First-principles data

Q: What does r²SCAN give for Al3PdNi (P-3m1)?
A: The energy of formation is -0.71 eV/atom.

Task: estimate the r2SCANh result for wurtz-kesterite SnZnLi2S4.
Answer: net moment 0.00 μB/atom

Task: estimate the DFT (HSE06) result for MnAgF6 (P-1).
Answer: band gap of the HSE06 run from which G0W0 starts 2.31 eV

Task: estimate the PBE result for VMnRb2Cl6 (Fm-3m).
Answer: net moment 0.20 μB/atom

Q: What does r²SCAN give for PdBaGe (P2_13)?
A: The volume is 26.3 Å³/atom.

Q: What does r²SCAN give for Li3Ru2ZnP3 (P4/nmm) (no spin)?
A: The energy of formation is -0.71 eV/atom.

Q: What does HSE06 give for Cr2Se3 (R-3c)?
A: The calculated least direct gap is 0.73 eV.

Q: What does r²SCAN give for NaHTe (P2_1/m)?
A: The bulk modulus is 16 GPa.